DFT results

Crystal & Symmetry & Functional & Remark & Mixing enthalpy with respect to R3̄m CdCN₂ and R3̄m ZnCN₂ [meV/atom] \\
\hline
CdZn₂C₃N₆ & C2/m & HSE06 hybrid DFT & doubtful: it includes the strain energy of another functional's geometry & 9.451 \\